DFT results

We ran PET-OMat-S (machine-learned potential) on BeHg3S4 (I-42m) and found that its polycrystalline shear modulus in the Voigt-Reuss-Hill approximation is 24.09 GPa, its Young's modulus (Voigt–Reuss–Hill average) is 63.51 GPa, its c11 is 78.57 GPa, its c12 is 47.50 GPa, its c13 is 48.60 GPa and its c33 is 77.09 GPa.
We ran HSE on ordered Al0.75In1.25O3 (Imm2, orthorhombic) (remark: doubtful: the cell and its end members may not have kept one structure) and found that its ΔE_mix vs. P63/mmc Al2O3 and P63/mmc In2O3 is 148.0 meV per atom.
When the RbLiZnO2 (100) surface (I-4m2, tetragonal) (3.5 Å thick layer) is calculated with r²SCAN, the E_vac − E_CBM is 1.73 eV.
We ran HSE on bismuth at the tellurium position (site 5 of 5) in ordered ZnSe0.375Te0.625 (Cm, monoclinic) (doped with 10% bismuth) and found that its calculated width of the largest electronic gap close to E_F is 0.904 eV and its calculated energy of the lowest unoccupied state relative to the highest occupied state is 0.000 eV.
When MgLa2P2 (P4/mbm, tetragonal) is calculated with HSE12s, the density of states within about 0.2 eV of the Fermi energy is 0.134 states/eV per atom.
We ran LDA on neutral iridium on the copper site in Mg2IrCu3 (R-3m, rhombohedral) (supercell of 24 atoms) and found that its density of states within about 0.4 eV of the Fermi energy is 0.462 states/eV per atom.
We ran HSE on the (010) surface of In2HfSiO7 (Cm) (4.4 Å film) and found that its E_vac − E_CBM is 3.52 eV.
We ran LDA on a neutral vacancy on the silicon sublattice (site 2 of 2) in Sn3Ge9Si2 (P1, triclinic) (28-atom cell, chemical potentials of the pure elements) (remark: doubtful: it includes the strain energy of another functional's geometry) and found that its ΔE_f is 1.62 eV.
We ran HISS on Ca3RhSn3 (C2/m, monoclinic) and found that its calculated VBM–CBM gap is 0.00 eV.
When a neutral vacancy on the palladium sublattice in PdFeCl4 (I-4, tetragonal) (24-atom cell, chemical potentials of the pure elements) is calculated with r²SCAN, the ΔE_f is 0.15 eV.
When osmium at the iron position in Ta3W2Fe (P4/mmm, tetragonal) (on 1 of 4 sublattice sites) is calculated with PBEsol+DMFT, the largest long-lived d-shell local moment in the paramagnetic state is 0.633 μB and the maximum instantaneous local moment of a d shell is 1.865 μB.
We ran r²SCAN+rVV10 on neutral germanium on the cobalt site in CoNiZnGe (F-43m, cubic) (supercell of 32 atoms) (remark: doubtful) and found that its total magnetization of the cell is 9.678 μB.
As measured, Nb3B2 (P4/mbm) has a work function of 3.37 eV (298 K). When the Nb3B2 (101) surface (P4/mbm, tetragonal) (5.8 Å thick layer) is calculated with GGA-PBEsol, the E_vac − E_F is 3.80 eV.
We ran r²SCAN on the (11-20) surface of TiSe (P-6m2) (8.4 Å film) and found that its surface energy γ is 1.26 J m⁻².
We ran HSE on the NiAgCu2 (11-20) surface (R3m, rhombohedral) (3.9 Å thick layer) (remark: doubtful: it includes the strain energy of another functional's geometry) and found that its surface energy γ is 1.14 J m⁻².
When KH (Fm-3m, cubic) is calculated with GGA-PBEsol, the polycrystalline shear modulus in the Voigt-Reuss-Hill approximation is 11.41 GPa, the Young's modulus (Voigt–Reuss–Hill average) is 27.44 GPa, the c11 is 33.69 GPa, the c12 is 6.26 GPa, the c44 is 10.08 GPa and the Hill-averaged Poisson ratio is 0.203.